r2SCAN meta-GGA gives a Zn atom (bonded to 4 O; 3.71 Å from the defect) at an O vacancy (charge 0; the missing O was bonded to 1 In, 1 Ga and 1 Zn; nearest metals In at 1.4 Å, Ga at 1.6 Å, Zn at 2.3 Å, Zn at 2.8 Å and Zn at 3.0 Å) in amorphous InGaZnO4 (remark: such values missed their lab check; a learned potential made the glass) a zinc-67 quadrupolar coupling C_Q of 14.2 MHz and a quadrupolar asymmetry parameter ηQ of 0.40.
HSE06-D3(BJ)//r2SCAN+rVV10 gives the etch step (*O)3Si(SH) + HF(g) + H2O(g) → (*O)2SiF(SH) + *OH + H2O(g) (HF breaking the Si-O back bond, with H2O as the proton's relay) on α-cristobalite SiO2(101) with 4.9 single silanols per nm² (1.63 nm² cell) (remark: not checked against measurements; a better way to the gas may need less) an E_des of the gaseous product of 0.50 eV.
rev-vdW-DF2//r2SCAN+rVV10 predicts that the reaction [C5H14NSi]* + Ru(EtCp)(NC4H4) → EtCp* + [C5H14NSi]Ru(NC4H4)* (Ru(EtCp)(NC4H4) = (ethylcyclopentadienyl)(pyrrolyl)ruthenium) at a full inhibitor layer of (dimethylamino)trimethylsilane (bound by SiMe3(NMe2) → SiC5H14N* + ½ H2; 1.9 per nm²) on bare Ru(0001) (1.57 nm² cell) (remark: not checked against measurements; from a constrained structure, not a true saddle) has an ETS − E(separated reactants) of 4.40 eV and an Ea from the adsorbed state of 4.99 eV.
r2SCAN on HSE06 geometries gives an interstitial Ge atom in diamond cubic silicon (charge +1, spin 1/2, about C3v symmetry, nucleus: Si with 4 Si at 2.35 to 2.36 Å, 4.51 Å from the atom with the most spin, mean of 3 alike) (remark: this charge is never the stable one; probably depends on the cell's size) a Voronoi atomic spin population ρ of 0.019 electrons.
DD-r2SCAN predicts that a Mo dopant on a Hf site in monoclinic hafnia (net spin 2 μB at charge 0 and 3 μB at charge -1) (remark: the host also self-traps holes; such values missed their lab check) has a luminescence band width at 0 K for capture of a hole by the defect with charge -1 of 0.52 eV.